First-principles data

formula  system  method  remark  result
α-cristobalite SiO2(101) with 4.9 single silanols per nm²  Cl atom (in C2H3Cl2HfO2; bonded to Hf; one of 2 alike) of the adsorbed product of the step O-HfCl3* + AcOH → O-HfCl2(OAc)* + HCl (earlier: HfCl4 binds at O-H and loses Cl as HCl), coverage 0.61 per nm²  r2SCAN ΔSCF on r2SCAN+rVV10 geometries  its lab check passed, but had no case like this; the product may have lower forms  Cl 2p3/2 core ionization energy (relative to the vacuum level of the surface with no adsorbate, calibrated using one experimental peak) 204.74 eV
hydroxylated m-HfO2(-111) with terminal and bridging OH coverages of 2.3 and 2.3 nm⁻²  Cl atom (bonded to Hf of the surface; accepting an H bond from O) of reacted GeCl4 (split into Cl3Ge (on Hf and O) and Cl (on Hf)), areal coverage of 0.76 per square nanometer  r2SCAN ΔSCF on r2SCAN+rVV10 geometries  its lab check passed, but had no case like this; other products may be lower  Cl 2p3/2 core ionization energy (relative to the vacuum level of the surface with no adsorbate, calibrated using one experimental peak) 202.89 eV
bare NiSi(010), in the setting Pnma, whose b is the shortest axis  Cl atom (in Cl4W; bonded to W, and to Si of the surface) of reacted WCl5 (split into Cl4W (on Ni and Si) and Cl (on Si)), coverage 0.89 per nm²  PBEsol ΔSCF on r2SCAN+rVV10 geometries  its lab check passed, but had no case like this; the thin slab distorts; the surface is metastable, as it has a lower form; other products may be lower  Cl 2p3/2 core-level binding energy (CLBE, Fermi-level reference, aligned to one measured peak) 199.17 eV
pristine am-Al2O3 surface  Cl atom (bonded to Al of the surface) of reacted SiMe3Cl (split into C3H9Si (on O) and Cl (on Al)), areal coverage of 0.90 per square nanometer  HSE06 ΔSCF on r2SCAN+rVV10 geometries  its lab check passed, but had no case like this; one small patch, and a learned potential made the glass; other products may be lower  Cl 2p3/2 core ionization energy (relative to the vacuum level of the surface with no adsorbate, calibrated using one experimental peak) 204.40 eV
bare monoclinic-phase ZrO2 (-111) substrate  Cl atom (in Cl3Ti; bonded to Ti, and to Zr of the surface) of the adsorbed product of the step TiCl3* → TiCl2* + Cl* (earlier: TiCl4 dissociates at its bond to Cl), areal coverage of 0.75 per square nanometer  PBEsol ΔSCF on r2SCAN+rVV10 geometries  its lab check passed, but had no case like this; the product may have lower forms  Cl 2p3/2 core ionization energy (relative to the vacuum level of the surface with no adsorbate, calibrated using one experimental peak) 204.34 eV
dimerized Si(100) (2×1) with a monolayer of F, one on each dimer atom  Cl atom (bonded to Si of the surface) of reacted ClF3 (split into Cl (on Si) and 3 × F (on Si)), areal coverage of 0.85 per square nanometer  r2SCAN ΔSCF on r2SCAN+rVV10 geometries  other products may be lower  Cl 2p3/2 core ionization energy (relative to the vacuum level of the surface with no adsorbate, calibrated using one experimental peak) 205.74 eV